Relaxed structures from a DFT study of the aqueous oxidation of the Si-Si bond of SiH3-SiH3 (a cluster model of silicon) by HO2⁻; no further explicit waters, multistep oxidation

They can include metastable forms and fragments. Learned potentials proposed many of the starting structures.

The reactants' complex (7 H, 2 O and 2 Si atoms, charge -1, singlet), relaxed in B3LYP-D4 in a continuum of water:
11
pbc="F F F"
Si 1.2 0.874 -0.241
Si -1.139 0.994 -0.384
O -0.218 -2.862 0.482
O -0.641 -2.266 1.774
H 1.803 0.995 -1.596
H 1.725 1.976 0.607
H 1.633 -0.421 0.348
H -1.532 2.234 -1.106
H -1.678 -0.173 -1.129
H -1.751 1.027 0.969
H 0.599 -2.379 0.275

The products' complex (7 H, 2 O and 2 Si atoms, charge -1, singlet), relaxed in B3LYP-D4 in a continuum of water:
11
pbc="F F F"
Si 1.449 1.29 0.655
Si -1.379 -1.272 -0.88
O 0.409 0.52 1.654
O -1.43 -0.843 0.666
H 0.742 2.113 -0.366
H 2.341 0.347 -0.077
H 2.304 2.19 1.473
H -2.566 -0.805 -1.669
H -1.324 -2.756 -1.091
H -0.179 -0.721 -1.594
H -0.367 -0.063 1.228

An intermediate (7 H, 2 O and 2 Si atoms, charge -1, singlet), relaxed in B3LYP-D4 in a continuum of water:
11
pbc="F F F"
Si 0.71 -0.362 -0.093
Si -0.904 1.02 -1.143
O 0.312 -0.765 2.633
O -0.267 -0.057 1.483
H 1.373 -0.531 -1.513
H 1.959 0.206 0.514
H 0.536 -1.847 0.084
H -1.6 0.225 -2.202
H -1.984 1.69 -0.357
H -0.189 2.111 -1.874
H 0.053 -1.69 2.469
